Calculated properties

r2SCAN meta-GGA predicts that PtN2 (Pa-3) has an EPC constant λ at a p-type doping level of 0.1 holes/atom (r2SCAN) of 0.42, an Allen–Dynes log-average phonon frequency (0.1 holes/atom, r2SCAN) of 58.4 meV, a Tc (anisotropic, r2SCAN, 0.1 holes/atom) of 3.5 K and a SC transition temperature (r2SCAN, hole-doped, 0.1 h⁺/atom) of 3.0 K.

r2SCAN meta-GGA predicts that ordered Cd0.5Zn0.5Se0.5S0.5 (R3m) has an EPC constant λ at a p-type doping level of 0.1 holes/atom (r2SCAN) of 0.23, an Allen–Dynes log-average phonon frequency (0.1 holes/atom, r2SCAN) of 7.4 meV, a Tc (anisotropic, r2SCAN, 0.1 holes/atom) of 0.0 K and a SC transition temperature (r2SCAN, hole-doped, 0.1 h⁺/atom) of 0.0 K.

r2SCAN meta-GGA predicts that Sm3CuGeS7 (P63) has an EPC constant λ at a p-type doping level of 0.1 holes/atom (r2SCAN) of 0.34, an Allen–Dynes log-average phonon frequency (0.1 holes/atom, r2SCAN) of 14.2 meV, a Tc (anisotropic, r2SCAN, 0.1 holes/atom) of 0.3 K and a SC transition temperature (r2SCAN, hole-doped, 0.1 h⁺/atom) of 0.2 K.

r2SCAN meta-GGA gives AgGaSi2P4 (I-42m) an EPC constant λ at a p-type doping level of 0.1 holes/atom (r2SCAN) of 0.37, an Allen–Dynes log-average phonon frequency (0.1 holes/atom, r2SCAN) of 14.7 meV, a Tc (anisotropic, r2SCAN, 0.1 holes/atom) of 0.3 K and a SC transition temperature (r2SCAN, hole-doped, 0.1 h⁺/atom) of 0.3 K.

r2SCAN meta-GGA predicts that SeTe (P1) has an EPC constant λ at a p-type doping level of 0.1 holes/atom (r2SCAN) of 0.60, an Allen–Dynes log-average phonon frequency (0.1 holes/atom, r2SCAN) of 6.4 meV, a Tc (anisotropic, r2SCAN, 0.1 holes/atom) of 1.5 K and a SC transition temperature (r2SCAN, hole-doped, 0.1 h⁺/atom) of 1.5 K.

r2SCAN meta-GGA predicts that As8BeCd2Zn (P1) has an EPC constant λ at a p-type doping level of 0.1 holes/atom (r2SCAN) of 0.96, an Allen–Dynes log-average phonon frequency (0.1 holes/atom, r2SCAN) of 10.5 meV, a Tc (anisotropic, r2SCAN, 0.1 holes/atom) of 8.4 K and a SC transition temperature (r2SCAN, hole-doped, 0.1 h⁺/atom) of 7.7 K.

r2SCAN meta-GGA gives Hg2Se4Si (Pc) an EPC constant λ at a p-type doping level of 0.1 holes/atom (r2SCAN) of 0.73, an Allen–Dynes log-average phonon frequency (0.1 holes/atom, r2SCAN) of 6.8 meV, a Tc (anisotropic, r2SCAN, 0.1 holes/atom) of 2.7 K and a SC transition temperature (r2SCAN, hole-doped, 0.1 h⁺/atom) of 2.6 K.

r2SCAN meta-GGA gives ordered In0.875Al0.125Sb (F-43m) an EPC constant λ at a p-type doping level of 0.1 holes/atom (r2SCAN) of 0.31, an Allen–Dynes log-average phonon frequency (0.1 holes/atom, r2SCAN) of 8.8 meV, a Tc (anisotropic, r2SCAN, 0.1 holes/atom) of 0.0 K and a SC transition temperature (r2SCAN, hole-doped, 0.1 h⁺/atom) of 0.0 K.

r2SCAN meta-GGA gives Ag2CdGeSeTe3 (Cm) an EPC constant λ at a p-type doping level of 0.1 holes/atom (r2SCAN) of 0.33, an Allen–Dynes log-average phonon frequency (0.1 holes/atom, r2SCAN) of 5.7 meV, a Tc (anisotropic, r2SCAN, 0.1 holes/atom) of 0.0 K and a SC transition temperature (r2SCAN, hole-doped, 0.1 h⁺/atom) of 0.0 K.